Compound	Symmetry	Case	Method	Remark	Result
Sr2ZnSbBi	Pmmn	-	HSE06	-	theoretical smallest direct gap 0.284 eV
Ta10VCr	C2/m	-	r2SCAN	-	lowest optical phonon at the zone centre (negative if imaginary) 84.42 cm⁻¹
Mn3Mg2STe4	R3m	-	SevenNet-l3i5 (machine-learned potential)	not the ground state	bulk modulus 39 GPa
K2NiF4-type C2S	-	+1.6% strain applied along the [110] axis	PBEsol	-	theoretical smallest direct gap 5.062 eV
V2RhC	P63/mmc	-	MACE-MPA-0 (machine-learned potential)	-	bulk modulus 199 GPa
ScMnFe3Co	R3m	-	MACE-MPA-0 (machine-learned potential)	-	formation energy -0.09 eV per atom
Y2ScInN4	P4/mmm	-	r²SCAN+rVV10	doubtful: the gap is so narrow that the bands may be inverted	mean electron effective mass 0.06 electron masses
TiNiIn5	P4/mmm	-	AM05	doubtful: it includes the strain energy of another functional's geometry	formation energy -0.09 eV per atom
Mg4ZnCdAs4	Cm	-	rev-vdW-DF2	doubtful: the gap is so narrow that the bands may be inverted	mean electron effective mass 0.22 electron masses
ScInN2	P4/nmm	-	LDA	doubtful: it includes the strain energy of another functional's geometry	formation energy -1.12 eV per atom
tetrapalladium sulfide	P-421c	uniaxial ε_[110] = +2%, ε_⊥ = 0	SevenNet-l3i5 (machine-learned potential)	-	lowest optical phonon at the zone centre (negative if imaginary) 39.74 cm⁻¹
Ag3SbSe3	R3c	on the lattice of Ag3SbS3	GW (G0W0 from r²SCAN)	-	theoretical band gap 0.82 eV